Computed values

orthorhombic Ga$_6$Al$_2$As$_7$Sb (space group Pmm2, No. 25), Se on the As site ($\mathrm{Se_{As}}$) (site 3 of 4), 1 of 14 replaced; r2SCAN+rVV10+SOC (remark: doubtful: it includes the strain energy of another functional's geometry); substitutional energy: 0.68 eV
Sr3Bi2 (space group R-3c), Sn substituting for Bi, 1 in 12; r2SCAN+D3(BJ); net spin magnetic moment per cell: 1 μB; maximum site-projected spin moment: 0.380 μB
orthorhombic potassium trisulfide (K$_2$S$_3$) (space group Cmc2$_1$, No. 36), (100) slab, slab thickness = 7.2 Å; r2SCAN meta-GGA; electron affinity (EA): 2.81 eV
Cu2AlGaSe2Te2 (space group C2); HSE06 hybrid DFT; computed electronic band gap: 1.55 eV